DFT results

| formula | space group | case | theory | remark | E_f [eV per atom] |
|---|---|---|---|---|---|
| trigonal SnSi₂C₃ | No. 156 | - | PET-MAD-S 1.6 (machine-learned potential) | doubtful: it includes the strain energy of another functional's geometry | 0.65 |
| orthorhombic Sc₇Pd₂Te₂ | No. 44 | - | r²SCAN | doubtful: it includes the strain energy of another functional's geometry | -0.86 |
| GeSn3TeSe3 | Imma | Imma order with 42% unlike pairs | PBEsol | - | -0.33 |
| tetragonal ordered Ta₀.₂Nb₀.₈Mo | No. 123 | - | r²SCAN | - | -0.14 |